Simulation summary

Task: estimate the HISS result for B_Si + H near the Si3N4/Si(001) interface (z = 0.7 Å into Si, with z = 0 at interface 1) (remark: one site in one model; includes a wider rearrangement of the stack; not checked against measurements).
Answer: dissociation energy for release of a free H atom, defect charge q = +1 in both initial and final states 2.16 eV, dissociation energy for release of a free H atom, defect charge q = 0 in both initial and final states 3.06 eV, dissociation energy for release of a free H atom, defect charge q = -1 in both initial and final states 2.05 eV, H binding energy with respect to the isolated atom, Fermi energy at the valence-band edge of Si (positive if binding is favourable) 2.56 eV, binding energy relative to an isolated H atom with the Fermi level at Si midgap (positive = bound) 3.06 eV and binding energy Eb with respect to a free H atom (EF at the Si CBM, Eb > 0 if bound) 2.40 eV

Q: What does r²SCAN give for an N dangling bond (backed by two Si) with added H near the interface of Si3N4 on the polar faces of GaN (3.3 Å into the amorphous Si3N4 from interface 1, the Ga face, (0001), of GaN against Si3N4) (remark: one site in one model; the defect moves or rebonds away from this site; a lower structure may be missing; not checked against measurements)?
A: The H binding energy Eb (free-atom reference, positive if bound, EF at GaN midgap) is 4.60 eV and the binding energy with respect to free atomic hydrogen for a Fermi level at the GaN conduction-band edge (positive means favourable) is 3.42 eV.

Task: estimate the HSE result for an N dangling bond (backed by two Si) with added H near the interface of Si3N4 on the polar faces of Al0.25Ga0.75N (2.6 Å into the amorphous Si3N4 from interface 2, the N face, (000-1), of Al0.25Ga0.75N against Si3N4) (remark: one site in one model; a lower structure may be missing; a form with H as a separate proton is probably lower; not checked against measurements).
Answer: dissociation energy for release of a free H atom, defect charge q = 0 in both initial and final states 4.19 eV and Eb vs. free H atom (EF = EV of Al0.25Ga0.75N, positive when bound) 2.04 eV

Q: What does r²SCAN give for the H-decorated V_O near the interface between the (001) face of monoclinic HfO2 and amorphous SiO2 (in the amorphous SiO2, 0.6 Å away from interface 1) (remark: one site in one model; its rebonding leaves an atom further out short of a bond; not checked against measurements)?
A: The dissociation energy for release of a free H atom, defect charge q = -1 in both initial and final states is 3.04 eV and the binding energy (positive if bound) relative to a free H atom (Fermi level at the CBM of monoclinic HfO2) is 2.88 eV.